DFT results

| formula | space group | method | B0 [GPa] |
|---|---|---|---|
| CsAsF4 | C2 | GGA-PBEsol | 14 |